Computed values

| Crystal | Space group | System | Method | Result |
|---|---|---|---|---|
| Ca2PdAu6 | P-3m1 | 197Au Mössbauer spectrum | r2SCAN | quadrupole splitting ΔE$_{Q}$ of Au -2.25 mm/s; principal EFG component V$_{zz}$ at the Au site -20.2 ×10²¹ V/m²; asymmetry parameter of the electric field gradient at Au 0.58 |
| SnGa$_{2}$AuBa | Imm2 | Au-197 Moessbauer spectrometry | r2SCAN | quadrupole splitting ΔE$_{Q}$ of Au 0.88 mm/s; principal EFG component V$_{zz}$ at the Au site 7.41 ×10²¹ V/m²; asymmetry parameter of the electric field gradient at Au 0.89 |
| AuMgCa$_{4}$ | C2/c | Au-197 Moessbauer spectrometry | r2SCAN | quadrupole splitting ΔE$_{Q}$ of Au 0.56 mm/s; principal EFG component V$_{zz}$ at the Au site 5.12 ×10²¹ V/m²; asymmetry parameter of the electric field gradient at Au 0.41 |
| Ti4AuSnN2 | P-6m2 | 197Au Mössbauer spectrum | r2SCAN | quadrupole splitting ΔE$_{Q}$ of Au -3.63 mm/s; principal EFG component V$_{zz}$ at the Au site -34.2 ×10²¹ V/m²; asymmetry parameter of the electric field gradient at Au 0.00 |
| InAu$_{6}$Pd$_{12}$ | R$\bar{3}$ | Au-197 Moessbauer spectrometry | r2SCAN | quadrupole splitting ΔE$_{Q}$ of Au -0.13 mm/s; principal EFG component V$_{zz}$ at the Au site -1.17 ×10²¹ V/m²; asymmetry parameter of the electric field gradient at Au 0.30 |
| Ga$_{5}$AuSc$_{6}$ | Cmmm | Au-197 Moessbauer spectrometry | r2SCAN | quadrupole splitting ΔE$_{Q}$ of Au 0.12 mm/s; principal EFG component V$_{zz}$ at the Au site 1.02 ×10²¹ V/m²; asymmetry parameter of the electric field gradient at Au 0.89 |
| AuN5O14 | P21/c | Mössbauer hyperfine parameters of 197Au | r²SCAN+rVV10 | quadrupole splitting ΔE$_{Q}$ of Au 0.81 mm/s; principal EFG component V$_{zz}$ at the Au site 6.96 ×10²¹ V/m²; asymmetry parameter of the electric field gradient at Au 0.77 |
| CuIrCoSi | F$\bar{4}$3m | Ir-193 Moessbauer spectrometry | r2SCAN | quadrupole splitting ΔE$_{Q}$ of Ir 0.13 mm/s; principal EFG component V$_{zz}$ at the Ir site 0.85 ×10²¹ V/m²; asymmetry parameter of the electric field gradient at Ir 0.00 |
| InAuS$_{2}$ | Pccm | Au-197 Moessbauer spectrometry | r²SCAN+rVV10 | quadrupole splitting ΔE$_{Q}$ of Au -5.41 mm/s; principal EFG component V$_{zz}$ at the Au site -51.0 ×10²¹ V/m²; asymmetry parameter of the electric field gradient at Au 0.02 |
| Ag$_{3}$IrSc$_{4}$ | P4/mmm | Ir-193 Moessbauer spectrometry | r2SCAN | quadrupole splitting ΔE$_{Q}$ of Ir -0.52 mm/s; principal EFG component V$_{zz}$ at the Ir site -3.35 ×10²¹ V/m²; asymmetry parameter of the electric field gradient at Ir 0.00 |
| Au$_{3}$La$_{2}$As$_{3}$ | P6$_{3}$/mcm | Au-197 Moessbauer spectrometry | r²SCAN+rVV10 | quadrupole splitting ΔE$_{Q}$ of Au 4.81 mm/s; principal EFG component V$_{zz}$ at the Au site 44.9 ×10²¹ V/m²; asymmetry parameter of the electric field gradient at Au 0.25 |
| Nb6Rh5Ir | Immm | 193Ir Mössbauer spectrum | r2SCAN | quadrupole splitting ΔE$_{Q}$ of Ir 0.49 mm/s; principal EFG component V$_{zz}$ at the Ir site 3.16 ×10²¹ V/m²; asymmetry parameter of the electric field gradient at Ir 0.17 |